Calculated properties

Au$_{2}$CuBa$_{8}$ (C2/m)
functional: DFT-r2SCAN
occupation n_5p per Ba atom: 6.0
centre of gravity of the occupied Ba 5p states with respect to the Fermi energy: -14.72 eV
occupation n_3d per Cu atom: 9.9
centre of gravity of the occupied Cu 3d states with respect to the Fermi energy: -3.00 eV
occupation n_5d per Au atom: 9.8
centre of gravity of the occupied Au 5d states with respect to the Fermi energy: -4.95 eV

RhSrO$_{2}$ (Cmcm)
functional: DFT-r2SCAN
occupation n_4d per Rh atom: 7.7
centre of gravity of the occupied Rh 4d states with respect to the Fermi energy: -2.60 eV
occupation n_2p per O atom: 5.0
centre of gravity of the occupied O 2p states with respect to the Fermi energy: -4.16 eV

WTa$_{2}$Te$_{6}$ (C2/m)
functional: r²SCAN+rVV10
occupation n_5d per Ta atom: 4.1
centre of gravity of the occupied Ta 5d states with respect to the Fermi energy: -2.74 eV
occupation n_5d per W atom: 5.2
centre of gravity of the occupied W 5d states with respect to the Fermi energy: -2.49 eV
occupation n_5s per Te atom: 1.8
centre of gravity of the occupied Te 5s states with respect to the Fermi energy: -11.55 eV

Ag2HfF6 (C2/c)
functional: DFT-r2SCAN
occupation n_4d per Ag atom: 10
occupied Ag 4d band centre relative to the VBM: -0.69 eV
occupation n_5d per Hf atom: 1.4
occupied Hf 5d band centre relative to the VBM: -5.42 eV
occupation n_2p per F atom: 5.6
occupied F 2p band centre relative to the VBM: -4.09 eV

Ti3RuIr2 (P4/mmm)
functional: DFT-r2SCAN
occupation n_3d per Ti atom: 2.8
centre of gravity of the occupied Ti 3d states with respect to the Fermi energy: -2.99 eV
occupation n_4d per Ru atom: 7.4
centre of gravity of the occupied Ru 4d states with respect to the Fermi energy: -3.26 eV
occupation n_5d per Ir atom: 8.0
centre of gravity of the occupied Ir 5d states with respect to the Fermi energy: -3.78 eV

IrPb$_{2}$KO$_{6}$ (Pnnm)
functional: DFT-r2SCAN
occupation n_5d per Ir atom: 6.2
centre of gravity of the occupied Ir 5d states with respect to the Fermi energy: -4.66 eV
occupation n_2p per O atom: 4.9
centre of gravity of the occupied O 2p states with respect to the Fermi energy: -3.44 eV

YPd3Ga2 (P6/mmm)
functional: DFT-r2SCAN
occupation n_4d per Y atom: 1.8
centre of gravity of the occupied Y 4d states with respect to the Fermi energy: -2.66 eV
occupation n_4d per Pd atom: 9.2
centre of gravity of the occupied Pd 4d states with respect to the Fermi energy: -3.70 eV
occupation n_4s per Ga atom: 1.1
centre of gravity of the occupied Ga 4s states with respect to the Fermi energy: -7.25 eV

Ba2Sr4As3F2 (I4/mmm)
functional: r²SCAN+rVV10
occupation n_2p per F atom: 5.7
centre of gravity of the occupied F 2p states with respect to the Fermi energy: -8.78 eV

BiPtBaSb (Cmcm)
functional: r²SCAN+rVV10
occupation n_5p per Ba atom: 6.0
centre of gravity of the occupied Ba 5p states with respect to the Fermi energy: -13.99 eV
occupation n_5d per Pt atom: 9.1
centre of gravity of the occupied Pt 5d states with respect to the Fermi energy: -3.65 eV
occupation n_6s per Bi atom: 1.8
centre of gravity of the occupied Bi 6s states with respect to the Fermi energy: -11.05 eV

In$_{5}$Au$_{2}$Zr$_{4}$ (P2/m)
functional: DFT-r2SCAN
occupation n_5p per In atom: 2.2
centre of gravity of the occupied In 5p states with respect to the Fermi energy: -2.92 eV

Al$_{2}$Ga$_{8}$In (C2/m)
functional: DFT-r2SCAN
occupation n_4p per Ga atom: 1.9
centre of gravity of the occupied Ga 4p states with respect to the Fermi energy: -3.91 eV
occupation n_3p per Al atom: 1.9
centre of gravity of the occupied Al 3p states with respect to the Fermi energy: -4.23 eV

BiZrHfAs (P-3m1)
functional: DFT-r2SCAN
occupation n_6p per Bi atom: 3.6
centre of gravity of the occupied Bi 6p states with respect to the Fermi energy: -2.94 eV
occupation n_4s per As atom: 1.5
centre of gravity of the occupied As 4s states with respect to the Fermi energy: -12.11 eV
occupation n_4p per As atom: 3.7
centre of gravity of the occupied As 4p states with respect to the Fermi energy: -4.24 eV

In$_{5}$Se$_{6}$ (C2/m)
functional: r²SCAN+rVV10
occupation n_5s per In atom: 1.2
centre of gravity of the occupied In 5s states with respect to the Fermi energy: -5.42 eV
occupation n_5p per In atom: 1.5
occupation n_4p per Se atom: 4.5
centre of gravity of the occupied Se 4p states with respect to the Fermi energy: -3.66 eV

Zr3Fe2Cu2P4 (P-3m1)
functional: DFT-r2SCAN
occupation n_4d per Zr atom: 3.3
centre of gravity of the occupied Zr 4d states with respect to the Fermi energy: -3.14 eV
occupation n_3d per Fe atom: 6.9
centre of gravity of the occupied Fe 3d states with respect to the Fermi energy: -2.64 eV
occupation n_3d per Cu atom: 9.5
centre of gravity of the occupied Cu 3d states with respect to the Fermi energy: -4.85 eV

UB2C (R-3m)
functional: DFT-r2SCAN
occupation n_2p per C atom: 3.1
centre of gravity of the occupied C 2p states with respect to the Fermi energy: -5.07 eV

MgY$_{3}$La (C2/m)
functional: DFT-r2SCAN
occupation n_5d per La atom: 2.5
centre of gravity of the occupied La 5d states with respect to the Fermi energy: -1.08 eV
occupation n_4f per La atom: 0.1
centre of gravity of the occupied La 4f states with respect to the Fermi energy: -0.58 eV
occupation n_4d per Y atom: 2.1
centre of gravity of the occupied Y 4d states with respect to the Fermi energy: -0.95 eV

Na$_{8}$As$_{2}$Po (Immm)
functional: r²SCAN+rVV10
occupation n_4s per As atom: 1.8
occupied As 4s band centre relative to the VBM: -9.07 eV
occupation n_4p per As atom: 4.8
occupied As 4p band centre relative to the VBM: -0.90 eV
occupation n_6p per Po atom: 5.2
occupied Po 6p band centre relative to the VBM: -2.41 eV

RuMn$_{8}$Mo$_{3}$ (P3m1)
functional: DFT-r2SCAN
occupation n_4d per Mo atom: 5.4
centre of gravity of the occupied Mo 4d states with respect to the Fermi energy: -2.34 eV
occupation n_3d per Mn atom: 5.7
centre of gravity of the occupied Mn 3d states with respect to the Fermi energy: -2.80 eV
occupation n_4d per Ru atom: 7.4
centre of gravity of the occupied Ru 4d states with respect to the Fermi energy: -2.59 eV

AuRbH$_{4}$ (C2/c)
functional: DFT-r2SCAN
occupation n_4p per Rb atom: 6.0
occupied Rb 4p band centre relative to the VBM: -9.03 eV
occupation n_5d per Au atom: 9.4
occupied Au 5d band centre relative to the VBM: -2.77 eV
occupation n_1s per H atom: 1.3
occupied H 1s band centre relative to the VBM: -1.67 eV

BiNbF10 (P-1)
functional: r²SCAN+rVV10
occupation n_6s per Bi atom: 0.9
occupied Bi 6s band centre relative to the VBM: -7.76 eV
occupation n_6p per Bi atom: 0.8
occupied Bi 6p band centre relative to the VBM: -3.15 eV
occupation n_4d per Nb atom: 2.2
occupied Nb 4d band centre relative to the VBM: -3.19 eV

Rb$_{2}$Si$_{3}$B$_{2}$O$_{10}$ (Fdd2)
functional: DFT-r2SCAN
occupation n_4p per Rb atom: 6.0
occupied Rb 4p band centre relative to the VBM: -8.43 eV
occupation n_3p per Si atom: 0.9
occupied Si 3p band centre relative to the VBM: -4.58 eV
occupation n_2p per B atom: 1.1
occupied B 2p band centre relative to the VBM: -5.26 eV

Al$_{2}$Au$_{2}$Mg$_{2}$Ca (R-3m)
functional: DFT-r2SCAN
occupation n_5d per Au atom: 9.7
centre of gravity of the occupied Au 5d states with respect to the Fermi energy: -5.45 eV
occupation n_3p per Al atom: 3.0
centre of gravity of the occupied Al 3p states with respect to the Fermi energy: -2.59 eV

Rb2CuAuF6 (I4/mmm)
functional: DFT-r2SCAN
occupation n_4p per Rb atom: 6.0
occupied Rb 4p band centre relative to the VBM: -9.65 eV
occupation n_3d per Cu atom: 9.1
occupied Cu 3d band centre relative to the VBM: -2.25 eV
occupation n_5d per Au atom: 9.2
occupied Au 5d band centre relative to the VBM: -2.97 eV

La3Ir7Ga2 (R-3m)
functional: DFT-r2SCAN
occupation n_4s per Ga atom: 1.1
centre of gravity of the occupied Ga 4s states with respect to the Fermi energy: -7.38 eV
occupation n_4p per Ga atom: 2.1
centre of gravity of the occupied Ga 4p states with respect to the Fermi energy: -4.07 eV

Hf6FeAs2 (P-62m)
functional: DFT-r2SCAN
occupation n_4p per As atom: 3.7
centre of gravity of the occupied As 4p states with respect to the Fermi energy: -4.15 eV

GaMgLi$_{4}$ (P6/mmm)
functional: DFT-r2SCAN
occupation n_4s per Ga atom: 1.5
centre of gravity of the occupied Ga 4s states with respect to the Fermi energy: -5.83 eV
occupation n_4p per Ga atom: 3.5
centre of gravity of the occupied Ga 4p states with respect to the Fermi energy: -1.40 eV

Ca2LaZn6 (P6/mmm)
functional: DFT-r2SCAN
occupation n_5d per La atom: 2.9
centre of gravity of the occupied La 5d states with respect to the Fermi energy: -1.90 eV
occupation n_4f per La atom: 0.2
centre of gravity of the occupied La 4f states with respect to the Fermi energy: -1.11 eV
occupation n_3d per Zn atom: 10
centre of gravity of the occupied Zn 3d states with respect to the Fermi energy: -7.34 eV

AlZnZrSc (P4mm)
functional: DFT-r2SCAN
occupation n_3p per Al atom: 2.5
centre of gravity of the occupied Al 3p states with respect to the Fermi energy: -2.71 eV

C$_{11}$H$_{12}$O$_{5}$N$_{2}$ (P1)
functional: r²SCAN+rVV10
occupation n_2p per C atom: 2.7
occupied C 2p band centre relative to the VBM: -4.70 eV
occupation n_1s per H atom: 0.6
occupied H 1s band centre relative to the VBM: -5.04 eV
occupation n_2p per O atom: 4.5
occupied O 2p band centre relative to the VBM: -3.34 eV

NbTa$_{4}$S$_{8}$ (P6$_{3}$/mmc)
functional: DFT-r2SCAN
occupation n_5d per Ta atom: 4.0
occupation n_4d per Nb atom: 4.0
centre of gravity of the occupied Nb 4d states with respect to the Fermi energy: -2.95 eV
occupation n_3p per S atom: 4.4
centre of gravity of the occupied S 3p states with respect to the Fermi energy: -4.15 eV

CoNbP (P2$_{1}$/m)
functional: DFT-r2SCAN
occupation n_4d per Nb atom: 4.5
centre of gravity of the occupied Nb 4d states with respect to the Fermi energy: -3.47 eV
occupation n_3d per Co atom: 7.9
centre of gravity of the occupied Co 3d states with respect to the Fermi energy: -2.33 eV
occupation n_3p per P atom: 3.6
centre of gravity of the occupied P 3p states with respect to the Fermi energy: -5.73 eV

Zr$_{3}$Gd$_{4}$O$_{12}$ (P1)
functional: DFT-r2SCAN
occupation n_2p per O atom: 4.9
occupied O 2p band centre relative to the VBM: -1.88 eV